{"formula": "acetone adsorbed on amorphous SiO2 with 2.1 OSiMe3 and 2.1 OH per nm²", "case": "coverage 0.69 per nm², reacted: C4H9O (with CH3 from the surface, on Si)", "xc": "ωB97M-V//r2SCAN+rVV10", "remark": "not checked against measurements; one small patch, and a learned potential made the glass; the surface is metastable, as it has a lower form; other products may be lower", "reactive adsorption energy from the gas (negative if exothermic) [eV]": -1.71}
{"formula": "gas-phase dissociation PdMe2 → PdMe + CH3", "xc": "r2SCAN-D4//ωB97X-D3(BJ)", "remark": "not checked against measurements", "bond dissociation energy at 0 K [eV]": 2.21}
{"formula": "aqueous-phase peracetic acid oxidation of the Si-Ge bond in a SiH2F-GeH3 cluster representing SiGe", "case": "reactants plus 3 explicit H2O, etchant conc. 1 M, multistep oxidative route", "xc": "r2SCAN-D4/SMD//B3LYP-D4", "remark": "this method missed its lab check; the change with temperature is unreliable; ωB97M-V's barriers for Ge and SiGe are far above those from measured etch rates", "log10 of the Eyring rate per bond in s⁻¹ (80 °C, 1 mol/L of etchant)": 7.0}
{"formula": "SiH2I2(ads) → SiH2I(ads) + I(ads) on Si-terminated TaSi2(10-12)", "xc": "harmonic transition-state theory on optB88-vdW//rev-vdW-DF2", "remark": "the same calculation in rev-vdW-DF2 missed its lab check on barriers; the surface itself rearranges; it probably has a faster way to split", "log10 of the backward rate constant in s⁻¹ (300 °C, per site at unit coverages)": 2.6}
{"formula": "amorphous oxide with a metal composition of In:Ga:Zn = 1:2:1", "case": "O atom (of a hydroxyl; neighbours Zn at 1.99 Å (which has 4 O), Zn at 2.03 Å (4 O), Zn at 2.09 Å (4 O); H at 0.967 Å; 0.97 Å from the defect) at interstitial H (charge +1; as a hydroxyl; nearest metals Zn at 2.5 Å, Zn at 2.5 Å, Zn at 2.5 Å, Ga at 3.2 Å and Ga at 3.2 Å), smeared by 1 eV, energy axis anchored to the peak position measured for ZnO", "xc": "LAK with a full core hole on r2SCAN geometries", "remark": "not checked against measurements; a learned potential made the glass", "peak cross-section of the O K-edge absorption (1st of 2 peaks) [Mb]": 1.36, "peak cross-section of the O K-edge absorption (2nd of 2 peaks) [Mb]": 0.52}
{"formula": "Si(OSiH3)(CH3)2–OSiH3 + H3O⁺(aq) (Si–O acid hydrolysis, low-k OSG cluster model)", "case": "3 added explicit waters, c(etchant) = 1 mol/L, along the associative path", "xc": "LC-ωPBE-D3(BJ)/SMD//B3LYP-D4", "remark": "this method missed its lab check; in ωB97M-V/SMD it lies below a neighboring minimum, so is no barrier from that side; probably too high, as the hydronium must stay beside the bond", "Gibbs energy of the second transition state relative to the separated reactants (Si-O breaks, 25 °C) [kJ/mol]": 81.6}
{"formula": "cyclo[BBB]* on Mo(110)", "xc": "rev-vdW-DF2", "shortest bond from adsorbate B to surface Mo [Å]": 2.15, "longest B-B bond length within the adsorbate [Å]": 1.71}
{"formula": "the gas-phase dissociative ionization e⁻ + Rh(thd)(CO)2 → Rh(CO)2⁺ + thd + 2 e⁻", "case": "thd: 2,2,6,6-tetramethyl-3,5-heptanedionato", "xc": "r2SCAN-D4//ωB97X-D3(BJ)", "remark": "not checked against measurements; a ground state's spin is unsure", "thermochemical threshold energy at 0 K [eV]": 12.33}
{"formula": "(100)-oriented orthorhombic Hf0.5Zr0.5O2 on amorphous SiO2", "case": "O atom (bonded to 1 Si at 1.68 Å, 1 Zr at 2.06 Å and 1 Hf at 2.26 Å; 2.1 Å from the defect's centre; 0.1 Å into the amorphous SiO2 from the interface) at an O vacancy (charge -1; spin moment 1 μB; 0.3 Å into the orthorhombic Hf0.5Zr0.5O2 from the interface) in a stack", "xc": "r2SCAN ΔSCF on HSE06 geometries", "remark": "atoms' shifts narrowly missed their lab check; one small model of the interface; the alloy is an ordered stand-in; the mean of any spin-split line; includes this model's interface dipole", "core-level O 1s binding-energy shift (relative to the mean line inside the orthorhombic Hf0.5Zr0.5O2 without the defect) [eV]": -0.14}
{"formula": "h-boron nitride", "sg": "P63/mmc", "case": "carbon interstitial (C_i), under the most favourable growth conditions for the dopant, Δμ_C = 0 eV relative to the elemental phase", "xc": "r2SCAN+rVV10 with HSE06 band edges", "remark": "a lower state may be missing; not checked against measurements", "formation energy with Fermi level at valence band top (charge +1) [eV]": 5.42, "formation energy with Fermi level at valence band top (charge 0) [eV]": 7.24, "formation energy with Fermi level at valence band top (charge -1) [eV]": 9.43, "formation energy with Fermi level at valence band top (charge -2) [eV]": 13.35, "formation energy with Fermi level in mid gap [eV]": 6.67}
{"formula": "near-interfacial V_O in an amorphous HfO2/InGaZn4O7 bilayer, both layers amorphous", "case": "4.0 Å from interface 2 in a-InGaZn4O7, coordinated by 1 Ga and 2 Zn", "xc": "HSE06", "remark": "one site in one model", "net spin moment (charge state +1) [μB]": 1, "shortest distance across the vacancy, Ga-Zn (charge state +1) [Å]": 3.49, "largest Hirshfeld spin of one atom, on Ga (charge state +1) [μB]": 0.47}
{"formula": "substitutional La_Hf in a W(110)/m-HfO2(010)/W(110) stack with 5.6 excess O atoms per nm²", "case": "in monoclinic HfO2, 10.6 Å from the outermost electrode layer at interface 2, site with 7 O nearest neighbours, areal density 9.4×10¹³ cm⁻²", "xc": "LAK", "remark": "one site in one model; includes a wider rearrangement of the stack; not checked against measurements", "formation energy at the electrode's Fermi level (against double hcp La and hcp Hf) [eV]": 1.62}
{"formula": "β-Si3N4(0001) with 6.0 F and 6.0 NH per nm²", "case": "surface Si atom (bonded to 4 N; 2.7 Å below the surface's top heavy atom; one of 9 alike)", "xc": "PBEsol ΔSCF on r2SCAN+rVV10 geometries", "remark": "its lab check passed, but had no case like this", "core-level Si 2p3/2 binding energy (from the vacuum level, calibrated to one measured line) [eV]": 106.75}
{"formula": "clean TiN (100) facet", "case": "aniline adsorbed, 1.16 nm² supercell", "xc": "transition-state theory on r2SCAN+rVV10", "remark": "not checked against measurements", "Arrhenius activation energy of molecular desorption (250 °C) [eV]": 1.24, "log10 of the prefactor of molecular desorption in s⁻¹ (250 °C)": 17.6, "log10 of the rate constant of molecular desorption in s⁻¹ (150 °C)": 2.8, "log10 of the rate constant of molecular desorption in s⁻¹ (250 °C)": 5.7, "log10 of the rate constant of molecular desorption in s⁻¹ (350 °C)": 7.6, "log10 of the rate constant of molecular desorption in s⁻¹ (450 °C)": 8.9}
{"formula": "t-zirconium oxide", "case": "platinum substituting for zirconium (Pt_Zr), dopant-favourable growth limit, (Δμ_Pt, Δμ_Zr) = (0, -8.96) eV with respect to the elements", "xc": "r2SCAN with HSE06 band edges", "remark": "not checked against measurements", "formation energy with Fermi level at valence band top (charge +5) [eV]": -4.25, "formation energy with Fermi level at valence band top (charge +4) [eV]": -3.59, "formation energy with Fermi level at valence band top (charge +3) [eV]": -2.75, "formation energy with Fermi level at valence band top (charge +2) [eV]": -0.98, "formation energy with Fermi level at valence band top (charge +1) [eV]": 0.20, "formation energy with Fermi level at valence band top (charge 0) [eV]": 1.87}
{"formula": "gaseous GeH2I", "case": "name: iodogermyl radical", "xc": "PBE0-D3(BJ)//ωB97X-D3(BJ)", "remark": "not checked against measurements; probably a little low, as the bonds to iodine come out too short", "vertical electron affinity [eV]": 1.62, "anion vertical detachment energy [eV]": 2.91}